Calculated properties

Sn2Pt2S3Se5 (P3m1), neutral Sn interstitial, 48-atom cell, from the pure elements by rVV10 -> E_f 0.3 eV
In2Ga2AlN5 (Cm, #8), neutral Ga self-interstitial (Ga_{i}), 30-atom cell, chemical potentials of the pure elements by r²SCAN -> E_f 6.8 eV
HfNbCSn (P-3m1, #164), neutral vacant C site (Va_{C}) (next to 6 Hf), 32-atom cell, chemical potentials of the pure elements by optB88-vdW (remark: doubtful: it includes the strain energy of another functional's geometry) -> E_f 3.6 eV
Sr7Pd2Ag2 (Imm2, #44), neutral vacant Sr site (Va_{Sr}) (next to 3 Ag and 2 Pd), 33-atom cell, chemical potentials of the pure elements by r2SCAN+D3(BJ)-ATM (remark: doubtful: a label or description may not fit the structure that was computed) -> E_f 1.3 eV
Pb8S3SeTe4 (R-3m), neutral Li interstitial, 32-atom cell, from the pure elements by r²SCAN -> E_f -0.3 eV
Pt5Zn3 (Cmmm, #65), neutral Zn-on-Pt antisite (Zn_{Pt}) (site 1 of 3), in the platinum-rich limit, using a cell of 32 atoms by BEEF-vdW (remark: doubtful: it includes the strain energy of another functional's geometry) -> E_f 0.1 eV
Sc2PdCu (Fm-3m, #225), neutral vacant Cu site (Va_{Cu}), 32-atom cell, chemical potentials of the pure elements by r²SCAN -> E_f 1.0 eV
RuRhPt2Al4 (P4mm, #99), neutral vacant Pt site (Va_{Pt}) (next to 8 Al, 5 Pt and 1 Ru), 32-atom cell, chemical potentials of the pure elements by SCAN (remark: doubtful: it includes the strain energy of another functional's geometry) -> E_f 2.2 eV
Heusler TiFe2Ga, neutral vacant Fe site (Va_{Fe}), 32-atom cell, chemical potentials of the pure elements by r²SCAN (remark: doubtful: the cell may not be fully relaxed) -> E_f -0.2 eV
ZrRh5Si (P4/mmm, #123), neutral interstitial Ar (Ar_{i}), 28-atom cell, chemical potentials of the pure elements by AM05 (remark: doubtful: it includes the strain energy of another functional's geometry) -> E_f 6.3 eV
Bi4Sb2Se3Te6 (P3m1, #156), neutral vacant Bi site (Va_{Bi}) (site 1 of 4), 45-atom cell, chemical potentials of the pure elements by r2SCAN+D3(BJ) -> E_f 3.0 eV
CaIr2SiGe (I4mm, #107), neutral vacant Ca site (Va_{Ca}), 25-atom cell, chemical potentials of the pure elements by GGA-PBEsol -> E_f 3.6 eV
Mg3Cd2HgTe6 (Cm, #8), neutral vacant Te site (Va_{Te}) (site 3 of 6), 36-atom cell, chemical potentials of the pure elements by GGA-PBEsol -> E_f 2.0 eV
Au4In4Sn3Sb (P1, #1), neutral Sb-on-In antisite (Sb_{In}) (next to 4 Au, 3 In and 3 Sn), 36-atom cell, chemical potentials of the pure elements by r²SCAN -> E_f 0.7 eV
LaAg9Zn3 (P-1, #2), neutral vacant Zn site (Va_{Zn}) (next to 10 Ag), 26-atom cell, chemical potentials of the pure elements by vdW-DF-cx (remark: doubtful: it includes the strain energy of another functional's geometry) -> E_f 1.3 eV
SrMnTeO6 (P312, #149), neutral interstitial Kr (Kr_{i}), 27-atom cell, chemical potentials of the pure elements by GGA-PBEsol -> E_f 4.4 eV
ordered PtS0.8Se1.2 (P3m1, #156), neutral Se-on-Pt antisite (Se_{Pt}) (site 2 of 5), 60-atom cell, chemical potentials of the pure elements by HSE06+D3(BJ) (remark: doubtful: it includes the strain energy of another functional's geometry) -> E_f 2.2 eV
Sn4SiGe5 (Cm), neutral Ge vacancy (site 4 of 5), 30-atom cell, from the pure elements by GGA-PBEsol -> E_f 1.0 eV
PtPd8As2 (P-1, #2), neutral As-on-Pd antisite (As_{Pd}) (next to 3 As, 8 Pd and 1 Pt), 33-atom cell, chemical potentials of the pure elements by HSE (remark: doubtful: it includes the strain energy of another functional's geometry) -> E_f 0.1 eV
ordered Cs0.6Li0.4Br (Imm2, #44), neutral vacant Cs site (Va_{Cs}) (site 2 of 2), 30-atom cell, chemical potentials of the pure elements by MACE-MPA-0 (machine-learned potential) -> E_f 3.1 eV
HfZrCTe (P63mc, #186), neutral C self-interstitial (C_{i}), 32-atom cell, chemical potentials of the pure elements by r²SCAN -> E_f 2.0 eV
BaMg4Ge2Si (P4/mmm, #123), neutral vacant Si site (Va_{Si}), 32-atom cell, chemical potentials of the pure elements by r2SCAN+SOC -> E_f 2.1 eV
Ti4InN2S (P-6m2, #187), neutral vacant S site (Va_{S}), 32-atom cell, chemical potentials of the pure elements by HSE (remark: doubtful: it includes the strain energy of another functional's geometry) -> E_f 3.5 eV
V5O12 (P1, #1), neutral interstitial Li (Li_{i}), in the oxygen-rich limit, using a cell of 34 atoms by r2SCAN+rVV10 (remark: doubtful: it includes the strain energy of another functional's geometry) -> E_f -3.6 eV